DFT results

At the r2SCAN level, trilithium phosphide [P6/mmm] (element: Li) shows a mean screening shift of Li 1s of 1.53 eV.